DFT results

- bare Ir(111), surface Ir atom (bonded to 9 Ir, and to N of the adsorbate; 0.2 Å above the adsorbate-free surface's top heavy atom) beside intact adsorbed NF3, coverage 0.98 per nm²: r2SCAN ΔSCF on r2SCAN+rVV10 geometries (remark: its lab check passed, but had no case like this; at best metastable, as a reacted form is lower) core-level Ir 4f7/2 binding energy (from the Fermi level, calibrated to one measured line) 60.79 eV, core-level Ir 4f7/2 binding-energy shift (relative to the substrate's own line) -0.02 eV, initial-state part of the Ir 4f7/2 shift (relative to the substrate's own line) -0.15 eV, final-state (screening) part of the Ir 4f7/2 shift (relative to the substrate's own line) 0.13 eV
- gas-phase protolysis Ru(dmpd)2 + HCOOH → Ru(HCOO)(dmpd) + Hdmpd, Hdmpd: 2,4-dimethyl-1,3-pentadiene, dmpd: 2,4-dimethylpentadienyl: transition-state theory with Eckart tunneling on ωB97M-V//ωB97X-D3(BJ) (remark: this method missed its lab check on rates; part of the path wasn't followed, so the barrier may be higher) log10 of the reaction probability per collision (100 °C, high-pressure limit) -11.1, log10 of the reaction probability per collision (200 °C, high-pressure limit) -10.0, log10 of the reaction probability per collision (300 °C, high-pressure limit) -9.2, log10 of the reaction probability per collision (400 °C, high-pressure limit) -8.7
- free-standing ZrO2 slab (parent phase: polar orthorhombic Pca21, orientation: (101), cation layers: 8), polar axis [001], coverage of 3 H2O per 37 Å² on each face, with 1 H⁺ per 37 Å² shifted from the positive face to the negative face: r2SCAN+rVV10 (remark: not checked against measurements) mean bond length of OH bound to 2 cations (at the polarization's positive face) 2.29 Å, mean Bader charge of OH bound to 2 cations (at the polarization's positive face) -0.71 e, mean bond length of OH bound to 3 cations (at the polarization's positive face) 2.31 Å, mean Bader charge of OH bound to 3 cations (at the polarization's positive face) -0.70 e, mean bond length of H2O bound to 1 cation (at the polarization's positive face) 2.29 Å, mean Bader charge of H2O bound to 1 cation (at the polarization's positive face) -0.01 e
- NH adsorbed on β-Si3N4(0001) with 6.0 NH2 and 6.0 NH per nm², 0.67 intact molecules per nm²: r2SCAN+rVV10 (remark: at best metastable, as a reacted form is lower in r2SCAN+rVV10) deformation energy of the surface 0.59 eV, deformation energy of the adsorbate 0.01 eV, interaction energy of the deformed adsorbate and surface -1.82 eV, nonlocal dispersion term of the adsorption energy -0.12 eV, zero-point energy change on adsorption 0.20 eV, highest harmonic wavenumber of the adsorbate 3410 cm-1
- gas-phase dissociation SeMe → Se + CH3: PBE0-D3(BJ)//ωB97X-D3(BJ) (remark: not checked against measurements) bond dissociation energy at 0 K 2.74 eV
- bare Mo(110) surface, reaction [C5H7O2]* + Hf(NMe2)4 → NMe2* + [C5H7O2]Hf(NMe2)3* (Hf(NMe2)4 = tetrakis(dimethylamido)hafnium) at a full inhibitor layer of acetylacetone (enol) (bound by Hacac → C5H7O2* + ½ H2; 3.3 per nm²), 1.54 nm² supercell: r2SCAN+rVV10 (remark: an unconfirmed saddle) Bader charge of the reacting Mo atom at the transition state 0.33 e, Bader charge of the reacting O atom at the transition state -1.27 e, Bader charge of the reacting Hf atom at the transition state 2.47 e, Bader charge of the reacting N atom at the transition state -1.14 e
- a-Al2O3 functionalized with OH at 7.2 groups/nm², C atom (bonded to 3 H and C) of intact adsorbed MeCHO, surface concentration Γ = 0.90 nm⁻²: r2SCAN ΔSCF on r2SCAN+rVV10 geometries (remark: not checked against measurements; one small patch, and a learned potential made the glass; the surface is metastable, as it has a lower form; at best metastable, as a reacted form is lower) initial-state part of the C 1s shift (relative to C bonded to 3 H and C in gaseous MeCHO) 0.93 eV
- amorphous SiO2 slab with an areal density of 4.1 OH per nm², etch step (*O)2SiF2 + HF(g) + H2O(g) → (*O)SiF3 + *OH + H2O(g) (HF breaking the Si-O back bond, with H2O as the proton's relay), Si site with initial d(Si–F) = 1.58, 1.58 Å and d(Si–O) = 1.59, 1.61 Å, 1.45 nm² supercell: ωB97M-V//r2SCAN+rVV10 (remark: r2SCAN+rVV10 missed its lab check on barriers; one patch of a glass that a learned potential made; one site of one small amorphous model; the reference surface relaxed to a lower form; the surface is metastable, as it has a lower form) activation barrier (from the adsorbed state) 0.71 eV, transition-state energy (relative to the separated reactants) -0.45 eV, reverse barrier (from an intermediate) 0.67 eV
- amorphous InGaZnO4 of low density (4.75 g/cm³), O atom (bonded to 2 In and 2 Zn; 3.95 Å from the defect) at an O vacancy (charge 0; the missing O was bonded to 2 Ga and 1 Zn; nearest metals Ga at 2.1 Å, Ga at 2.4 Å, Zn at 2.6 Å, In at 3.6 Å and In at 3.6 Å): LAK on r2SCAN geometries (remark: such values missed their lab check; a learned potential made the glass) quadrupole coupling C_Q of ¹⁷O 1.78 MHz
- TiN(111) bearing a full monolayer of O on the next N sites, one third of them capped with H, vs. amorphous SiO2 at 4.1 OH/nm², initial uptake of MoCl5 after the inhibitor trimethoxy(propyl)silane (100 Pa; a layer with a one-molecule gap in each cell wherever it stays), at 10 Pa precursor: transition-state theory on optB88-vdW//r2SCAN+rVV10 (no better than guessing on published processes) (remark: r2SCAN+rVV10 missed its lab check on sticking probabilities; first steps on ideal surfaces, not a film's selectivity; one patch of a glass that a learned potential made; the slab has a lower form; this approach missed its lab check on selectivity; uptake on SiO2 may be too low; uptake on oxidised TiN is rough) log10 of the uptake rate on oxidised TiN over that on SiO2 (250 °C) 2.3, log10 of the uptake rate on oxidised TiN over that on SiO2 (400 °C) 2.9, log10 of the uptake rate on oxidised TiN over that on SiO2 (550 °C) 1.0
- amorphous InGaZnO_x (In/Ga/Zn molar ratio 4/2/3), Ga atom (bonded to 4 O at 1.85 to 1.92 Å) (the lower in coupling of 2 such), defect-free, melt-quenched sample 2: LAK on r2SCAN geometries (remark: such values missed their lab check; a learned potential made the glass) quadrupole coupling C_Q of ⁷¹Ga -20.9 MHz
- 1T-PtSe2 monolayer, free-standing, with one top-side Se point vacancy and one Cd atom, in its adsorbed configuration, reached from the upper face: r2SCAN+rVV10 Bader charge of Cd 0.67 e, Hirshfeld moment of Cd 0.07 μB, net spin moment 2 μB, shortest Cd-Pt distance 2.66 Å
- amorphous InGaZnO_x (In/Ga/Zn molar ratio 1/3/6), Zn atom (bonded to 3 O and 1 H; to 4 O without the defect; 1.78 Å from the defect) at an O vacancy holding one H (charge +1; as H on metal; the missing O was bonded to 1 In, 1 Ga and 2 Zn; nearest metals Ga at 1.9 Å, Zn at 2.0 Å, Zn at 2.4 Å, In at 2.8 Å and Zn at 3.6 Å): HSE06 on r2SCAN geometries (remark: such values missed their lab check; a learned potential made the glass) quadrupole coupling C_Q of ⁶⁷Zn -24.8 MHz
- hydroxylated monoclinic HfO2 (001) facet with 7.6 μ-OH groups per nm², C atom (in C9H24HfN3; bonded to 3 H and C; one of 3 alike) of the adsorbed product of the step O-H* + Hf(NEtMe)4 → O-Hf(NEtMe)3* + HNEtMe, surface concentration Γ = 0.95 nm⁻²: r2SCAN ΔSCF on r2SCAN+rVV10 geometries (remark: its lab check passed, but had no case like this; the product may have lower forms) core-level C 1s binding energy (from the vacuum level of the adsorbate-free surface, calibrated to one measured line) 289.71 eV
- W(CO)6 on freestanding 1L-MoS2, 0.72 intact molecules per nm²: ωB97M-V//r2SCAN+rVV10 (remark: not checked against measurements) adsorption energy (negative if bound) -0.45 eV
- gas-phase reaction MoOBr4 + SiH4 → Mo(O)HBr3 + SiH3Br: transition-state theory on ωB97M-V//PBE0-D3(BJ) (remark: not checked against measurements) log10 of the rate per molecule in s⁻¹ under 100 Pa of the co-reactant (200 °C) -6.6, log10 of the rate per molecule in s⁻¹ under 100 Pa of the co-reactant (300 °C) -5.0, log10 of the rate per molecule in s⁻¹ under 100 Pa of the co-reactant (400 °C) -3.8
- gaseous BCl(NMe2), name: chloro(dimethylamido)boron: ωB97X-D3(BJ) Hirshfeld charge on the B atom 0.08 e, Hirshfeld charge on the Cl atom -0.10 e, Hirshfeld charge on the dimethylamido ligand 0.02 e, Hirshfeld spin population on the B atom 0.75, Hirshfeld spin population on the Cl atom 0.13, Hirshfeld spin population on the dimethylamido ligand 0.12
- SiH2Cl2 adsorption on NH2- and H-covered Si(100)-2×1, one NH2 and one H per dimer, all NH2 on the same side of the row, coverage 0.85 per nm², reacted: split into SiNH4Cl (with NH2 from the surface, unbound) and Cl (on Si), 1 Si-Cl bond opened: HSE06-D3//r2SCAN+rVV10 (remark: not checked against measurements; other products may be lower) reactive adsorption energy from the gas (negative if exothermic) -0.85 eV
- gas-phase ion-pair dissociation e⁻ + ZrH2Cl → ZrHCl⁺ + H⁻ + e⁻: PBE0-D3(BJ)//ωB97X-D3(BJ) (remark: not checked against measurements; a structure keeps a stray imaginary mode) thermochemical threshold energy at 0 K 9.46 eV
- bare Ru(0001) surface, reaction SiMe2(tBu)(NMe2) → C8H20NSi* + H* (by C-H scission; SiMe2(tBu)(NMe2) = (tert-butyl)(dimethylamino)dimethylsilane), 1.01 nm² supercell: rev-vdW-DF2//r2SCAN+rVV10 (remark: r2SCAN+rVV10 missed its lab check on barriers) activation barrier (from the adsorbed state) 0.36 eV, transition-state energy (relative to the separated reactants) -0.62 eV
- reaction Ti(Cp)* + H* → Ti* + CpH* on N/Ti-terminated TiN(100): rev-vdW-DF2 (remark: this method missed its lab check; a lower minimum lies just before the saddle) activation barrier from the separately adsorbed reactants 2.12 eV
- gaseous Cu(NHMe), name: (methylamido)copper: ωB97M-V without VV10//ωB97X-D3(BJ) (remark: not checked against measurements) mean static electronic polarizability 8.03 Å³
- bare C54 TiSi2(001) surface, inhibitor layer of aniline (bound by aniline → C6H6N* + H*), 1.57 nm² supercell: optB88-vdW//r2SCAN+rVV10 (remark: r2SCAN+rVV10 missed its lab check on layers' densities and losses; the full layer is bonded otherwise than a lone molecule; the slab has a lower form) reaction energy per added molecule (from 3.8 to 4.5 per nm²) -1.21 eV
- entrance-channel complex of the gas-phase C6H5NH2 + Si(NH2)(OSiH3)3 → NH3 + Si(OSiH3)3(NHC6H5) reaction, singlet; second reactant: a molecular model of an amino group on oxide; surface modeled: silicon oxynitride: ωB97X-D3(BJ) entropy at 298 K and 1 bar relative to the separated reactants -199.1 J/(mol K), total Hirshfeld charge on the first reactant's atoms 0.09 e